DFT results

| Formula | Case | Functional | Remark | Result |
|---|---|---|---|---|
| CH$_2$C(C)CHC* → CH$_2$CCHC* + C* on O/Ru(0001) (O precoverage = 9.8 nm⁻²) | slab cell with a surface area of 1.02 nm² | optB88-vdW//rev-vdW-DF2 | not checked against measurements; the layer rearranges into a higher form than its reference, and a lower one may exist | ΔE$_r$ (each adsorbed species calculated separately) 1.10 eV |
| aqueous reaction Al(OH)$_2$(H$_2$O)-OSi(OH)$_3$ + HBr (Al–O cleavage, Al silicate cluster model) | route starting with metal binding of the new group, in 1 M pre-associated etchant with 3 extra explicit solvent waters | PBE0-D3(BJ)/SMD//B3LYP-D4 | this method missed its lab check; the metal has fewer neighbors than in many solids, so may react far more easily than its film; the metal may hold too few waters; ωB97M-V's barriers on metals are below measured ones; forms with a further bridge, which can be much lower, were left out | Δ‡G at 25 °C (greatest increase from the reactants or any preceding local minimum) 58.9 kJ/mol; log10 of the pseudo-first-order Eyring rate constant per bond in s⁻¹ at 25 °C and 1 mol/L preassociated etchant 2.5 |